DFT results

monoclinic C$_4$H$_{12}$CuN$_2$O$_4$ (P2$_1$/c, no. 14), at 0.5 GPa | DFT (r2SCAN) | harmonic mean of the directional hole effective masses: 4.859 m₀ | largest local magnetic moment (spin contribution): 0.621 μ_B